Q: What does r²SCAN-D4//ωB97X-D3(BJ) give for the gas-phase dissociative ionization e⁻ + CoCp(NMe3) → CoCp⁺ + NMe3 + 2 e⁻ (remark: not checked against measurements)?
A: The thermochemical threshold at 0 K is 8.30 eV.

Q: What does r²SCAN-D4//ωB97X-D3(BJ) give for the gas-phase dissociative ionization e⁻ + Mo(CO)5(SMe2) → Mo(CO)4(SMe2) + CO⁺ + 2 e⁻ (remark: not checked against measurements)?
A: The thermochemical threshold at 0 K is 15.48 eV.

Task: estimate the ωB97M-V//ωB97X-D3(BJ) result for the gas-phase dissociative ionization e⁻ + Ni(OH)(iPr-amd) → Ni(iPr-amd)⁺ + OH + 2 e⁻ (iPr-amd: N,N'-diisopropylacetamidinato) (remark: not checked against measurements).
Answer: thermochemical threshold at 0 K 10.16 eV

Task: estimate the CCSD(T)//ωB97X-D3(BJ) result for the gas-phase ion-pair formation e⁻ + TiCpBr2 → TiCpBr⁺ + Br⁻ + e⁻ (remark: not checked against measurements; some of this molecule's thresholds have a large triples correction).
Answer: thermochemical threshold at 0 K 7.41 eV

Q: What does B2GP-PLYP-D3(BJ)//ωB97X-D3(BJ) give for the gas-phase ion-pair formation e⁻ + Cu(NMe2)2 → Cu(NMe2)⁻ + NMe2⁺ (rearranged) + e⁻ (remark: not checked against measurements)?
A: The thermochemical threshold at 0 K is 6.81 eV.

Task: estimate the CCSD(T)//ωB97X-D3(BJ) result for the gas-phase dissociative ionization e⁻ + Al(EtCp)Me → AlMe + EtCp⁺ + 2 e⁻ (remark: not checked against measurements; a ground state's spin is unsure).
Answer: thermochemical threshold at 0 K 9.94 eV

Q: What does ωB97M-V//ωB97X-D3(BJ) give for the gas-phase dissociative electron attachment e⁻ + WOCl4(thf) → WCl4(thf) + O⁻ (thf: tetrahydrofuran) (remark: not checked against measurements)?
A: The thermochemical threshold at 0 K is 4.18 eV.

Task: estimate the B2GP-PLYP-D3(BJ)//ωB97X-D3(BJ) result for the gas-phase ion-pair formation e⁻ + ZrCl3(hmds) → ZrCl2(hmds)⁺ (rearranged) + Cl⁻ + e⁻ (hmds: bis(trimethylsilyl)amido) (remark: not checked against measurements).
Answer: thermochemical threshold at 0 K 7.08 eV

Q: What does r²SCAN-D4//ωB97X-D3(BJ) give for the gas-phase ion-pair formation e⁻ + TiCl4(py) → TiCl3(py)⁺ + Cl⁻ + e⁻ (py: pyridine) (remark: not checked against measurements)?
A: The thermochemical threshold at 0 K is 6.39 eV.

Task: estimate the r²SCAN-D4//ωB97X-D3(BJ) result for the gas-phase dissociative ionization e⁻ + W(CO)4(NMe3) → W(CO)4 + NMe3⁺ + 2 e⁻ (remark: not checked against measurements).
Answer: thermochemical threshold at 0 K 9.22 eV

Q: What does CCSD(T)//ωB97X-D3(BJ) give for the gas-phase dissociative electron attachment e⁻ + Ru(MeCp)(NH2) → Ru(MeCp) + NH2⁻ (remark: not checked against measurements; some of this molecule's thresholds have a large triples correction)?
A: The thermochemical threshold at 0 K is 3.44 eV.

Q: What does B2GP-PLYP-D3(BJ)//ωB97X-D3(BJ) give for the gas-phase dissociative ionization e⁻ + MnCp(CO)2(N2) → Mn(CO)2(N2) + Cp⁺ + 2 e⁻ (remark: this method's mean absolute error is over its lab check's limit; the double hybrid and the other functionals disagree; spin-contaminated)?
A: The thermochemical threshold at 0 K is 14.37 eV.

Q: What does CCSD(T)//ωB97X-D3(BJ) give for the gas-phase dissociative ionization e⁻ + GaF3(SMe2) → GaF3⁺ + Me2S + 2 e⁻ (remark: not checked against measurements)?
A: The thermochemical threshold at 0 K is 15.51 eV.

Q: What does B2GP-PLYP-D3(BJ)//ωB97X-D3(BJ) give for the gas-phase dissociative ionization e⁻ + CrO2(OH)(OiPr) → CrO2(OH)⁺ + OiPr + 2 e⁻ (remark: not checked against measurements)?
A: The thermochemical threshold at 0 K is 13.22 eV.

Task: estimate the PBE0-D3(BJ)//ωB97X-D3(BJ) result for the gas-phase dissociative electron attachment e⁻ + MgH(NEt2) → MgH⁻ + NEt2 (remark: not checked against measurements).
Answer: thermochemical threshold at 0 K 2.07 eV

Q: What does r²SCAN-D4//ωB97X-D3(BJ) give for the gas-phase dissociative electron attachment e⁻ + MnCp(CO)(NCMe) → Mn(CO)(NCMe)⁻ + Cp (NCMe: acetonitrile) (remark: not checked against measurements; a ground state's spin is unsure)?
A: The thermochemical threshold at 0 K is 2.09 eV.

Task: estimate the r²SCAN-D4//ωB97X-D3(BJ) result for the gas-phase dissociative electron attachment e⁻ + P(OH)(OiPr)2 → P(OiPr)2 + OH⁻ (remark: not checked against measurements).
Answer: thermochemical threshold at 0 K 2.65 eV

Task: estimate the ωB97M-V//ωB97X-D3(BJ) result for the gas-phase ion-pair formation e⁻ + BH(NMe2) → BH⁻ + NMe2⁺ (rearranged) + e⁻ (remark: not checked against measurements).
Answer: thermochemical threshold at 0 K 10.19 eV

Task: estimate the ωB97M-V//ωB97X-D3(BJ) result for the gas-phase dissociative ionization e⁻ + SiF3(iPr-amd) → SiF3 + iPr-amd⁺ (rearranged) + 2 e⁻ (iPr-amd: N,N'-diisopropylacetamidinato) (remark: not checked against measurements).
Answer: thermochemical threshold at 0 K 10.38 eV

Q: What does B2GP-PLYP-D3(BJ)//ωB97X-D3(BJ) give for the gas-phase dissociative ionization e⁻ + Mg(NH2)(NHtBu) → Mg(NH2) + NHtBu⁺ (rearranged) + 2 e⁻ (remark: not checked against measurements)?
A: The thermochemical threshold at 0 K is 8.24 eV.

Q: What does PBE0-D3(BJ)//ωB97X-D3(BJ) give for the gas-phase dissociative ionization e⁻ + AsMe2(NiPr2) → AsMe2 + NiPr2⁺ (rearranged) + 2 e⁻ (remark: not checked against measurements)?
A: The thermochemical threshold at 0 K is 6.89 eV.

Q: What does ωB97M-V//ωB97X-D3(BJ) give for the gas-phase dissociative electron attachment e⁻ + Mg(OH)(Me-amd) → Mg(Me-amd)⁻ + OH (Me-amd: N,N'-dimethylacetamidinato) (remark: not checked against measurements)?
A: The thermochemical threshold at 0 K is 4.41 eV.

Task: estimate the PBE0-D3(BJ)//ωB97X-D3(BJ) result for the gas-phase dissociative electron attachment e⁻ + SeMePh → SePh⁻ + CH3 (remark: not checked against measurements).
Answer: thermochemical threshold at 0 K 0.31 eV

Q: What does r²SCAN-D4//ωB97X-D3(BJ) give for the gas-phase dissociative electron attachment e⁻ + Mg(iPr)2 → Mg(iPr)⁻ + iPr (remark: not checked against measurements)?
A: The thermochemical threshold at 0 K is 0.93 eV.